DFT results

HSE06 ΔSCF on r²SCAN+rVV10 geometries predicts that a C atom (bonded to H and 2 C; one of 3 alike) of intact adsorbed pyridine on bare α-Al2O3(1-102) (coverage 0.82 per nm²) has a C 1s binding energy (referenced to the vacuum level of the adsorbate-free surface, calibrated to one measured line) of 291.21 eV. PBEsol ΔSCF on r²SCAN+rVV10 geometries predicts that a C atom (bonded to 3 H and C; one of 9 alike) of intact adsorbed Ta(NtBu)(NEt2)3 on bare Ir(111) (coverage 0.63 per nm²) (remark: its lab check passed, but had no case like this; a charge-transfer final state, so the main line may lie higher) has a binding energy of the C 1s photoemission line (zero at the Fermi level, calibrated using one measured line) of 284.74 eV. HSE06 ΔSCF on r²SCAN+rVV10 geometries predicts that a C atom (in a molecule with no bond to the surface; bonded to 3 H and Si; one of 3 alike) of intact adsorbed SiMe3(OEt) on Si(100)-(2×1), with one OH and one H on each dimer, and every OH on the same side of the row (coverage 0.85 per nm²) (remark: its lab check passed, but had no case like this; the surface is metastable, as it has a lower form) has a C 1s binding energy (referenced to the vacuum level of the adsorbate-free surface, calibrated to one measured line) of 289.54 eV. PBEsol ΔSCF on r²SCAN+rVV10 geometries gives a C atom (bonded to 2 H and 2 C; one of 2 alike) of intact adsorbed BuSH on bare NiSi(010), in the setting Pnma, whose b is the shortest axis (coverage 0.89 per nm²) (remark: its lab check passed, but had no case like this; the thin slab distorts; the surface is metastable, as it has a lower form; at best metastable, as a reacted form is lower; the hole is probably overscreened in this small cell) a binding energy of the C 1s photoemission line (zero at the Fermi level, calibrated using one measured line) of 285.05 eV. HSE06 ΔSCF on r²SCAN+rVV10 geometries gives a C atom (in C4H13N2OSn; bonded to 3 H and N; one of 4 alike) of the adsorbed product of the step O-Sn(NMe2)3* + H2O → O-Sn(NMe2)2(OH)* + HNMe2 (earlier: Sn(NMe2)4 binds at O-H and loses NMe2 as HNMe2) on hydroxylated monoclinic HfO2(-111) surface (2.3 terminal OH/nm², 2.3 bridging OH/nm²) (0.76 nm⁻² coverage) (remark: its lab check passed, but had no case like this; the product may have lower forms) a C 1s binding energy (referenced to the vacuum level of the adsorbate-free surface, calibrated to one measured line) of 290.89 eV. RPBE ΔSCF on r²SCAN+rVV10 geometries gives a C atom (in a molecule with no bond to the surface; bonded to 3 H and C) of intact adsorbed HexSH on Ru(0001) with 1 ML of H in fcc sites (0.99 nm⁻² coverage) (remark: its lab check passed, but had no case like this; the hole is probably overscreened in this small cell) a binding energy of the C 1s photoemission line (zero at the Fermi level, calibrated using one measured line) of 284.26 eV. r²SCAN ΔSCF on r²SCAN+rVV10 geometries predicts that a C atom (bonded to H and 2 C, and to 3 Co of the surface) of intact adsorbed Pt(MeCp)Me3 on clean (0001) surface of cobalt (1.19 nm⁻² coverage) (remark: its lab check passed, but had no case like this; at best metastable, as a reacted form is lower) has a binding energy of the C 1s photoemission line (zero at the Fermi level, calibrated using one measured line) of 285.32 eV. HSE06 ΔSCF on r²SCAN+rVV10 geometries predicts that a C atom (in C2H5Zn; bonded to 3 H and C) of reacted ZnEt2 (split into C2H5Zn (on Ge) and C2H5 (on Si)) on adsorbate-free (100) surface of Si0.5Ge0.5 with p(2×2)-ordered tilted dimers (0.82 nm⁻² coverage) (remark: its lab check passed, but had no case like this; one random arrangement of the alloy; other products may be lower) has a C 1s binding energy (referenced to the vacuum level of the adsorbate-free surface, calibrated to one measured line) of 289.43 eV. PBEsol ΔSCF on r²SCAN+rVV10 geometries gives a C atom (in a molecule with no bond to the surface; bonded to O and Co; one of 2 alike) of intact adsorbed CoCp(CO)2 on InGaZnO4 (amorphous, 6.9 surface OH per nm²) (0.86 nm⁻² coverage) (remark: its lab check passed, but had no case like this; one small patch, and a learned potential made the glass; the surface is metastable, as it has a lower form; less sure, as electrons probably drifted into a level that the hole pulls down) a C 1s binding energy (referenced to the vacuum level of the adsorbate-free surface, calibrated to one measured line) of 292.42 eV. HSE06 ΔSCF on r²SCAN+rVV10 geometries predicts that a C atom (in C9H24HfN3; bonded to 3 H and C; one of 3 alike) of reacted Hf(NEtMe)4 (split into C9H24HfN3 (on Al and N) and C3H8N (on Al)) on bare (10-10) face of AlN (0.59 nm⁻² coverage) (remark: its lab check passed, but had no case like this; other products may be lower) has a C 1s binding energy (referenced to the vacuum level of the adsorbate-free surface, calibrated to one measured line) of 290.15 eV. HSE06 ΔSCF on r²SCAN+rVV10 geometries gives a C atom (in C9H21O3Ti; bonded to H, O and 2 C; one of 3 alike) of the adsorbed product of the step O-H* + Ti(OiPr)4 → O-Ti(OiPr)3* + iPrOH on hydroxyl-terminated bixbyite In2O3(111) with 3.4 bridging OH groups per square nanometer (0.56 nm⁻² coverage) (remark: its lab check passed, but had no case like this; the product may have lower forms) a C 1s binding energy (referenced to the vacuum level of the adsorbate-free surface, calibrated to one measured line) of 290.91 eV. RPBE ΔSCF on r²SCAN+rVV10 geometries predicts that a C atom (in C6H12NSi2; bonded to H and Si, and to 3 Ti of the surface; one of 3 alike) of reacted SiMe3(NHSiMe3) (split into C6H12NSi2 (on Ti) and 7 × H (on Ti)) on clean (0001) surface of titanium (0.84 nm⁻² coverage) (remark: its lab check passed, but had no case like this; other products may be lower) has a binding energy of the C 1s photoemission line (zero at the Fermi level, calibrated using one measured line) of 282.38 eV. PBEsol ΔSCF on r²SCAN+rVV10 geometries predicts that a C atom (bonded to 3 H and Ga; one of 3 alike) of intact adsorbed GaMe3 on β-Si3N4(0001) with 6.0 OH and 6.0 NH per nm² (coverage 0.67 per nm²) (remark: its lab check passed, but had no case like this; the surface is metastable, as it has a lower form) has a C 1s binding energy (referenced to the vacuum level of the adsorbate-free surface, calibrated to one measured line) of 288.86 eV. PBEsol ΔSCF on r²SCAN+rVV10 geometries predicts that a C atom (bonded to 3 H and Si; one of 6 alike) of intact adsorbed SiMe3(NHSiMe3) on pristine (0001) facet of hexagonal-phase La2O3 (0.83 nm⁻² coverage) (remark: its lab check passed, but had no case like this; a little less sure, as it converged slowly) has a C 1s binding energy (referenced to the vacuum level of the adsorbate-free surface, calibrated to one measured line) of 289.14 eV. RPBE ΔSCF on r²SCAN+rVV10 geometries predicts that a C atom (bonded to H and 2 C, and to 2 Mo of the surface) of intact adsorbed 2,2,6,6-tetramethyl-3,5-heptanedione (enol) on clean (110) surface of molybdenum (0.65 nm⁻² coverage) (remark: its lab check passed, but had no case like this) has a binding energy of the C 1s photoemission line (zero at the Fermi level, calibrated using one measured line) of 284.30 eV. PBEsol ΔSCF on r²SCAN+rVV10 geometries gives a C atom (in C12H29N3Ta; bonded to 3 H and C; one of 7 alike) of the adsorbed product of the step O-H* + Ta(NtBu)(NEt2)3 → O-Ta(NtBu)(NEt2)2* + HNEt2 on hydroxylated m-ZrO2(-111) at a bridging OH coverage of 4.5 nm⁻² (0.75 nm⁻² coverage) (remark: its lab check passed, but had no case like this; the product may have lower forms) a C 1s binding energy (referenced to the vacuum level of the adsorbate-free surface, calibrated to one measured line) of 289.28 eV. HSE06 ΔSCF on r²SCAN+rVV10 geometries gives a C atom (in a molecule with no bond to the surface; bonded to 3 H and C; one of 6 alike) of intact adsorbed W(NtBu)2(NMe2)2 on hydroxylated α-cristobalite SiO2(101) (single silanols, 4.9 OH/nm²) (0.61 nm⁻² coverage) (remark: its lab check passed, but had no case like this) a C 1s binding energy (referenced to the vacuum level of the adsorbate-free surface, calibrated to one measured line) of 290.16 eV. r²SCAN ΔSCF on r²SCAN+rVV10 geometries predicts that a C atom (in C3H9Si; bonded to 3 H and Si; one of 3 alike) of reacted SiMe3Cl (split into C3H9Si (on O) and Cl (on W)) on W(110), with half a layer of O in threefold hollows (2×1) (coverage 0.88 per nm²) (remark: its lab check passed, but had no case like this; other products may be lower) has a binding energy of the C 1s photoemission line (zero at the Fermi level, calibrated using one measured line) of 284.11 eV.